DFT results

bare MgO(100) surface, F atom (bonded to 5 Mg of the surface) of reacted hexafluorobutadiene (split into C4F5 (on Mg and O) and F (on Mg)), coverage 0.71 per nm²; r²SCAN+rVV10 (remark: other products may be lower); d_min(F_ads–Mg_surf) 2.12 Å; largest F(adsorbate)–Mg(surface) bond distance 2.28 Å; vertical distance above the highest heavy atom of the adsorbate-free surface -0.1 Å